* LuCuGe (112̄2) surface (P6̄m2): r2SCAN work function 3.50 eV
* A15 Mo₃Ir (321) surface: r2SCAN work function 4.29 eV
* Mg3Ir2In2 (R-3m), (0001) surface: r2SCAN work function 3.65 eV
* HgBi₂ (011̄1) surface (P3̄m1): r2SCAN work function 4.07 eV